| Crystal | Space group | System | Method | Remark | Binding energy to the dislocation (positive if they attract, charge 0) [eV] |
|---|---|---|---|---|---|
| cubic Si | Fd-3m, #227 | C_i at the 30° Shockley partial, Burgers vector 1/6⟨112⟩, line along ⟨110⟩, glide plane (111), core structure: glide set, with its core atoms paired along the line, one defect per 15.4 Å of line | dielectric-dependent r²SCAN hybrid on r²SCAN geometries | the same calculation in r2SCAN missed its lab check | 1.60 |